RPBE//rev-vdW-DF2 predicts that SiH2Cl2* → SiHCl2* + H* on Ni/Si-terminated NiSi(111) with 1.9 Cp/nm² preadsorbed (surface cell area 1.54 nm²) (remark: not checked against measurements; an adsorbed state may be short-lived) has a reaction energy (each species adsorbed separately) of -1.29 eV.